ωB97M-V/SMD//B3LYP-D4 with no outer waters and a literature proton hydration energy gives the aqueous equilibrium C6H21N4³⁺ ⇌ C6H20N4²⁺ + H⁺ (ligand, in any protonation state: triethylenetetramine) (remark: this method missed its lab check; the method's mean absolute error on like measurements is 3.0 log units) a pKa at 25 °C of 2.8 and a standard Gibbs energy of reaction at 25 °C of 15.9 kJ/mol.

LC-ωPBE-D3(BJ)/SMD//B3LYP-D4 with no outer waters and a literature proton hydration energy gives the dissociation of [Hf(OH)5(H2O)]⁻ into [Hf(OH)6]²⁻ and H⁺ in water (remark: the same calculation in ωB97M-V/SMD missed its lab check; the method's mean absolute error on like measurements is 4.1 log units) a pKa at 25 °C of 15.0.

PBE0-D3(BJ)/SMD//B3LYP-D4 with no outer waters and a literature proton hydration energy gives the aqueous equilibrium [Mg(H2PO4)(H2O)5]⁺ ⇌ [Mg(HPO4)(H2O)5] + H⁺ (ligand, in any protonation state: phosphate) (remark: the same calculation in ωB97M-V/SMD missed its lab check; the method's mean absolute error on like measurements is 4.1 log units) a pKa at 25 °C of 6.5.

ωB97M-V/SMD//B3LYP-D4 with no outer waters and a literature proton hydration energy gives the aqueous equilibrium [MoO(O2)2(OH)]⁻ ⇌ [MoO2(O2)2]²⁻ + H⁺ (ligand, in any protonation state: peroxide) (remark: this method missed its lab check; the method's mean absolute error on like measurements is 4.1 log units) a pKa at 25 °C of 11.0 and a standard Gibbs energy of reaction at 25 °C of 63.1 kJ/mol.

PBE0-D3(BJ)/SMD//B3LYP-D4 with no outer waters and a literature proton hydration energy predicts that the acid ionization of [YF3(H2O)4] to [YF3(OH)(H2O)2]⁻ and H⁺ with loss of H2O in aqueous solution (remark: the same calculation in ωB97M-V/SMD missed its lab check; the method's mean absolute error on like measurements is 4.1 log units) has a pKa at 25 °C of 12.0.

DLPNO-CCSD(T)/CBS//B3LYP-D4 plus ωB97M-V/SMD solvation with no outer waters and a literature proton hydration energy gives the formation of [SbCl2(OH)3]²⁻ and H⁺ from [SbCl2(OH)2]⁻ and H2O in water (remark: the same calculation in ωB97M-V/SMD missed its lab check; the method's mean absolute error on like measurements is 4.4 log units) a pKa at 25 °C of 12.8.

r2SCAN-D4/SMD//B3LYP-D4 with no outer waters and a literature proton hydration energy predicts that the formation of [CuF2(OH)(H2O)]⁻ from [CuF2(H2O)4] in aqueous solution with release of 2 H2O and one H⁺ (remark: the same calculation in ωB97M-V/SMD missed its lab check; the method's mean absolute error on like measurements is 4.0 log units) has a pKa at 25 °C of 8.9.

PBE0-D3(BJ)/SMD//B3LYP-D4 with no outer waters and a literature proton hydration energy predicts that the aqueous-phase deprotonation step [Co(C2H6O7P2)(H2O)4] → [Co(C2H5O7P2)(H2O)4]⁻ + H⁺ (ligand, in any protonation state: 1-hydroxyethane-1,1-diphosphonate) (remark: the same calculation in ωB97M-V/SMD missed its lab check; the method's mean absolute error on like measurements is 4.1 log units) has a pKa at 25 °C of 6.5.

ωB97M-V/SMD//B3LYP-D4 with 12 explicit outer waters predicts that H⁺ release from aqueous [CuF(H2O)5]⁺ with elimination of H2O to form dissolved [CuF(OH)(H2O)3] (remark: this method missed its lab check; the method's mean absolute error on like measurements is 1.6 log units) has a pKa at 25 °C of 7.3 and a standard Gibbs energy of reaction at 25 °C of 41.8 kJ/mol.

ωB97M-V/SMD//B3LYP-D4 with 12 explicit outer waters gives aqueous dissociation ([Cu(NH2OH)(H2O)5]^2+ = [Cu(NH2OH)(OH)(H2O)3]^+ + H2O + H^+) (ligand, in any protonation state: hydroxylamine) (remark: this method missed its lab check; the method's mean absolute error on like measurements is 1.6 log units) a pKa at 25 °C of 5.0 and a standard Gibbs energy of reaction at 25 °C of 28.7 kJ/mol.

ωB97M-V/SMD//B3LYP-D4 with no outer waters and a literature proton hydration energy gives the dissociation of [SbCl(OH)5]⁻ into [SbOCl(OH)4]²⁻ and H⁺ in water (remark: this method missed its lab check; the method's mean absolute error on like measurements is 4.1 log units) a pKa at 25 °C of 19.2 and a standard Gibbs energy of reaction at 25 °C of 109.7 kJ/mol.

LC-ωPBE-D3(BJ)/SMD//B3LYP-D4 with no outer waters and a literature proton hydration energy predicts that the aqueous-phase deprotonation step [Si(H3SiO4)(OH)3] → [Si(H2SiO4)(OH)3]⁻ + H⁺ (ligand, in any protonation state: silicate) (remark: the same calculation in ωB97M-V/SMD missed its lab check; the method's mean absolute error on like measurements is 4.1 log units) has a pKa at 25 °C of 12.4.

ωB97M-V/SMD//B3LYP-D4 with 12 explicit outer waters plus a DLPNO-CCSD(T) correction found without them gives the aqueous equilibrium [SnF(H2O)3]⁺ ⇌ [SnF(OH)(H2O)2] + H⁺ (remark: the same calculation in ωB97M-V/SMD missed its lab check; the method's mean absolute error on like measurements is 1.9 log units) a pKa at 25 °C of 5.4.

ωB97M-V/SMD//B3LYP-D4 with 12 explicit outer waters plus a DLPNO-CCSD(T) correction found without them gives the aqueous equilibrium [Au(H2O)2]⁺ ⇌ [Au(OH)(H2O)] + H⁺ (remark: the same calculation in ωB97M-V/SMD missed its lab check; the method's mean absolute error on like measurements is 1.9 log units) a pKa at 25 °C of 2.9.

r2SCAN-D4/SMD//B3LYP-D4 with no outer waters and a literature proton hydration energy gives the loss of H⁺ from the monoanion C4H6NO4⁻ to form the dianion C4H5NO4²⁻ in water (ligand, in any protonation state: L-aspartate) (remark: the same calculation in ωB97M-V/SMD missed its lab check; the method's mean absolute error on like measurements is 3.4 log units) a pKa at 25 °C of 14.1.

r2SCAN-D4/SMD//B3LYP-D4 with 12 explicit outer waters predicts that the aqueous-phase deprotonation step [Si(C6H6O7)(OH)2(H2O)] → [Si(C6H6O7)(OH)3]⁻ + H⁺ (ligand, in any protonation state: citrate) (remark: the same calculation in ωB97M-V/SMD missed its lab check; the method's mean absolute error on like measurements is 2.6 log units) has a pKa at 25 °C of 4.8.

r2SCAN-D4/SMD//B3LYP-D4 with no outer waters and a literature proton hydration energy predicts that the acid ionization of [Pb(OH)2(H2O)2] to [Pb(OH)3]⁻ and H⁺ with loss of H2O in aqueous solution (remark: the same calculation in ωB97M-V/SMD missed its lab check; the method's mean absolute error on like measurements is 4.0 log units) has a pKa at 25 °C of 12.4.

r2SCAN-D4/SMD//B3LYP-D4 with 12 explicit outer waters predicts that the aqueous-phase deprotonation step [Bi(OH)3(H2O)] → [Bi(OH)4]⁻ + H⁺ (remark: the same calculation in ωB97M-V/SMD missed its lab check; the method's mean absolute error on like measurements is 2.6 log units) has a pKa at 25 °C of 9.5.

PBE0-D3(BJ)/SMD//B3LYP-D4 with no outer waters and a literature proton hydration energy gives the aqueous equilibrium [Sr(H2PO4)(H2O)7]⁺ ⇌ [Sr(HPO4)(H2O)7] + H⁺ (ligand, in any protonation state: phosphate) (remark: the same calculation in ωB97M-V/SMD missed its lab check; the method's mean absolute error on like measurements is 4.1 log units) a pKa at 25 °C of 8.4.

r2SCAN-D4/SMD//B3LYP-D4 with no outer waters and a literature proton hydration energy predicts that the acid ionization of [Zr(C3H2O4)(OH)2(H2O)3] to [Zr(C3H2O4)(OH)3(H2O)]⁻ and H⁺ with loss of H2O in aqueous solution (ligand, in any protonation state: malonate) (remark: the same calculation in ωB97M-V/SMD missed its lab check; the method's mean absolute error on like measurements is 4.0 log units) has a pKa at 25 °C of 2.4.

LC-ωPBE-D3(BJ)/SMD//B3LYP-D4 with no outer waters and a literature proton hydration energy predicts that the aqueous equilibrium C10H18N2O8²⁺ ⇌ C10H17N2O8⁺ + H⁺ (ligand, in any protonation state: ethylenediaminetetraacetate) (remark: the same calculation in ωB97M-V/SMD missed its lab check; the method's mean absolute error on like measurements is 3.8 log units) has a pKa at 25 °C of -2.4.

ωB97M-V/SMD//B3LYP-D4 with no outer waters and a literature proton hydration energy gives the aqueous equilibrium [CoF3(H2O)2]⁻ ⇌ [CoF3(OH)]²⁻ + H2O + H⁺ (remark: this method missed its lab check; the method's mean absolute error on like measurements is 4.1 log units) a pKa at 25 °C of 10.5 and a standard Gibbs energy of reaction at 25 °C of 59.9 kJ/mol.

DLPNO-CCSD(T)/CBS//B3LYP-D4 plus ωB97M-V/SMD solvation with no outer waters and a literature proton hydration energy gives the acid ionization of [Al(OH)3(H2O)2] to [Al(OH)4]⁻ and H⁺ with loss of H2O in aqueous solution (remark: the same calculation in ωB97M-V/SMD missed its lab check; the method's mean absolute error on like measurements is 4.4 log units) a pKa at 25 °C of 2.5.

PBE0-D3(BJ)/SMD//B3LYP-D4 with no outer waters and a literature proton hydration energy gives H⁺ release from aqueous [MoO(OH)2(H2O)3]⁺ with elimination of H2O to form dissolved [MoO(OH)3(H2O)] (remark: the same calculation in ωB97M-V/SMD missed its lab check; the method's mean absolute error on like measurements is 4.1 log units) a pKa at 25 °C of -2.1.

ωB97M-V/SMD//B3LYP-D4 with 12 explicit outer waters predicts that aqueous dissociation ([Fe(C2HO4)(H2O)5]^2+ = [Fe(C2O4)(H2O)4]^+ + H2O + H^+) (ligand, in any protonation state: oxalate) (remark: this method missed its lab check; the method's mean absolute error on like measurements is 1.6 log units) has a pKa at 25 °C of -2.2 and a standard Gibbs energy of reaction at 25 °C of -12.6 kJ/mol.

DLPNO-CCSD(T)/CBS//B3LYP-D4 plus ωB97M-V/SMD solvation with no outer waters and a literature proton hydration energy gives the aqueous-phase deprotonation step [HfCl(OH)3(H2O)2] → [HfCl(OH)4(H2O)]⁻ + H⁺ (remark: the same calculation in ωB97M-V/SMD missed its lab check; the method's mean absolute error on like measurements is 4.4 log units) a pKa at 25 °C of 7.9.

ωB97M-V/SMD//B3LYP-D4 with 12 explicit outer waters gives the aqueous protolytic equilibrium [Ni(NH2OH)(H2O)5]²⁺ ⇄ [Ni(NH2O)(H2O)5]⁺ + H⁺ (ligand, in any protonation state: hydroxylamine) (remark: this method missed its lab check; the method's mean absolute error on like measurements is 1.6 log units) a pKa at 25 °C of 7.8 and a standard Gibbs energy of reaction at 25 °C of 44.8 kJ/mol.

r2SCAN-D4/SMD//B3LYP-D4 with 12 explicit outer waters gives the aqueous protolytic equilibrium [In(H3SiO4)(H2O)5]²⁺ ⇄ [In(H3SiO4)(OH)(H2O)4]⁺ + H⁺ (ligand, in any protonation state: silicate) (remark: the same calculation in ωB97M-V/SMD missed its lab check; the method's mean absolute error on like measurements is 2.6 log units) a pKa at 25 °C of -1.4.

LC-ωPBE-D3(BJ)/SMD//B3LYP-D4 with no outer waters and a literature proton hydration energy gives the aqueous equilibrium [In(H2O)6]³⁺ ⇌ [In(OH)(H2O)5]²⁺ + H⁺ (remark: the same calculation in ωB97M-V/SMD missed its lab check; the method's mean absolute error on like measurements is 4.1 log units) a pKa at 25 °C of 0.7.

ωB97M-V/SMD//B3LYP-D4 with no outer waters and a literature proton hydration energy predicts that the aqueous equilibrium C6H6O3 ⇌ C6H5O3⁻ + H⁺ (ligand, in any protonation state: maltolate) (remark: this method missed its lab check; the method's mean absolute error on like measurements is 3.0 log units) has a pKa at 25 °C of 13.3 and a standard Gibbs energy of reaction at 25 °C of 75.9 kJ/mol.

ωB97M-V/C-PCM//B3LYP-D4 with no outer waters and a literature proton hydration energy gives the dissociation H2S2O3 ⇌ HS2O3⁻ + H⁺ in water (ligand, in any protonation state: thiosulfate) (remark: the same calculation in ωB97M-V/SMD missed its lab check) a pKa at 25 °C of -10.3.

r2SCAN-D4/SMD//B3LYP-D4 with no outer waters and a literature proton hydration energy predicts that the aqueous-phase deprotonation step [Ge(C2O4)(OH)2(H2O)2] → [Ge(C2O4)(OH)3(H2O)]⁻ + H⁺ (ligand, in any protonation state: oxalate) (remark: the same calculation in ωB97M-V/SMD missed its lab check; the method's mean absolute error on like measurements is 4.0 log units) has a pKa at 25 °C of -3.0.